{"compound": "hydroxylated α-Al2O3(0001), with 15.3 bridging OH per nm²", "system": "reaction O-GaMe2* + H2O → O-GaMe(OH)* + CH4 (co-reactant's ligand exchange; following O-H* + GaMe3 → O-GaMe2* + CH4; the grafted Ga is bonded to one O and one OH of the surface), 1.37 nm² cell", "method": "r2SCAN+rVV10", "energy of the slab's highest occupied state with respect to vacuum prior to reaction [eV]": -5.84, "slab ε_LUMO referenced to the vacuum level (before reaction) [eV]": -0.81, "change in outward dipole moment per cell from the initial surface to the transition state [e Å]": -0.22}
{"compound": "a-InGaZnO (In:Ga:Zn = 5:1:3)", "system": "O atom (bonded to 3 In and 1 Zn; 3.51 Å from the defect) at interstitial H (charge -1; as a hydroxyl; nearest metals Zn at 2.3 Å, Zn at 2.4 Å, In at 2.5 Å, Zn at 2.7 Å and Ga at 2.8 Å)", "method": "HSE06 on r2SCAN geometries", "remark": "such values missed their lab check; a learned potential made the glass; the structure isn't a minimum in HSE06; it may ionize in a larger cell; metals trap two of the electrons, and in HSE06 such forms are almost never as stable as charge +1; includes a lasting rearrangement of the glass", "¹⁷O quadrupole coupling constant (C_Q) [MHz]": -2.55}
{"compound": "a-Ga-Zn-O (cation ratio Ga:Zn = 2:1)", "system": "O atom (bonded to 2 Ga and 1 Zn; 2.79 Å from the defect) at an O vacancy holding one H (charge +1; as H on metal; the missing O was bonded to 2 Ga and 1 Zn; nearest metals Ga at 1.7 Å, Zn at 1.8 Å, Ga at 3.0 Å, Zn at 3.3 Å and Ga at 3.5 Å)", "method": "r2SCAN meta-GGA", "remark": "such values missed their lab check; a learned potential made the glass", "¹⁷O quadrupole coupling constant (C_Q) [MHz]": 5.34, "electric field gradient asymmetry parameter": 0.20}
{"compound": "Ge(100)-(2×1), with one Cl on each dimer atom, after adsorbing 18.8 O per nm²", "system": "1.28 nm² cell", "method": "r2SCAN+rVV10", "remark": "a rebuilt layer, which a real surface needn't reach", "number of broken back bonds per cell": 27}